Calculated properties

When a single Pd-for-Mo substitution 4.6 Å deep in the Mo/Si-terminated (110) slab of tetragonal MoSi2 is calculated with rev-vdW-DF2, the height of Pd above the clean surface's top atoms is -4.51 Å, the displacement of Pd from the lattice site is 0.05 Å, the distance from Pd to the nearest Si is 2.64 Å, the distance from Pd to the nearest Mo is 3.18 Å, the Bader charge of Pd is -0.61 e and the largest displacement of a host atom is 0.10 Å.